crystal  space group  functional  static dielectric constant ε0
rhombohedral yttrium lutetium scandium oxide (YLuSc2O6)  R3  GGA-PBEsol  17.5
tetragonal AsO8PSc2  I-4m2  GGA-PBEsol  13.0